First-principles data

α-aluminum oxide (space group R-3c), C_Al-C_Al, charge +3, spin 1/2, about C1 symmetry, nucleus: Al with 6 O at 1.83 to 2.00 Å, 1.89 Å from the atom with the most spin; HSE06 hybrid DFT (remark: the isotropic part lacks core polarization); ²⁷Al isotropic hyperfine coupling constant: -23.8 MHz; ²⁷Al anisotropic hyperfine constant b (A∥ = a + 2b): 1.03 MHz
wurtzite aluminum nitride (space group P63mc), Hf_Al-Zr_Al, charge +1, spin 1/2, about C1 symmetry, nucleus: Al with 4 N at 1.88 to 1.90 Å, 5.43 Å from the atom with the most spin, mean of 2 alike; DD-PBE0 on HSE06 geometries (remark: the isotropic part lacks core polarization); ²⁷Al isotropic hyperfine coupling constant: 13.1 MHz; ²⁷Al anisotropic hyperfine constant b (A∥ = a + 2b): 0.73 MHz